DFT results

Calculations on a Zn atom (in C2H5Zn; bonded to C, and to 3 O of the surface) of reacted ZnEt2 (split into C2H5Zn (on O) and C2H5 (on Al)) on amorphous Al2O3 with 7.2 OH groups/nm² (coverage 0.45 × 10¹⁴ cm⁻²) with r2SCAN+rVV10 (remark: one small patch, and a learned potential made the glass; the surface is metastable, as it has a lower form; other products may be lower) yield a bonded Zn–C distance of 1.96 Å, a shortest Zn(adsorbate)–O(surface) bond length of 2.17 Å, a max. Zn-O bond length (adsorbate-substrate) of 2.21 Å and a vertical distance above the highest heavy atom of the adsorbate-free surface of -0.6 Å.

With r2SCAN+rVV10, we obtain for a Zn atom (in C2H5Zn; bonded to C, and to O of the surface) of the adsorbed product of the step O-SiMe3* + ZnEt2 → O-ZnEt* + SiMe3Et (earlier: SiMe3(NMe2) binds at O-H and loses NMe2 as HNMe2) on OH-terminated α-cristobalite SiO2(101) bearing 4.9 single Si–OH groups per square nanometer (coverage 0.61 × 10¹⁴ cm⁻²) (remark: the product may have lower forms) a bonded Zn–C distance of 1.92 Å, an interatomic distance of the Zn-O bond (adsorbate to substrate) of 1.80 Å and a vertical distance above the highest heavy atom of the adsorbate-free surface of 0.7 Å.